1. Li4Hf3S8 in R-3m: HSE06 hybrid DFT computed energy band gap 2.18 eV
2. LiBa3Tc2O9 in P-3m1: r2SCAN meta-GGA electron occupation of the 5p subshell per barium atom 5.9, E_F-referenced center of mass of the occupied Ba 5p partial DOS -11.99 eV, electron occupation of the 4d subshell per technetium atom 4.5, E_F-referenced center of mass of the occupied Tc 4d partial DOS -5.14 eV, electron occupation of the 2p subshell per oxygen atom 5.0, E_F-referenced center of mass of the occupied O 2p partial DOS -3.80 eV